Calculated properties

ordered InAs₀.₇₅Sb₀.₂₅ (Cm) / PBEsol / minimum first-shell distance around In 2.619 Å / longest In bond length in the first coordination shell 2.806 Å
ordered In₀.₅Ga₁.₅O₃ (Cm) / PBE / minimum first-shell distance around In 2.019 Å / longest In bond length in the first coordination shell 2.059 Å